| compound | symmetry | theory | result |
|---|---|---|---|
| MgMn4Si8O22 | P1 | r²SCAN+U | C24 -1.0 GPa; C25 1.1 GPa; C26 9.6 GPa; C34 -16.4 GPa; C35 2.6 GPa; C36 4.7 GPa |
| SrNi2Al3 | Cmcm | r2SCAN | C44 75.0 GPa; C55 59.5 GPa; C66 40.3 GPa |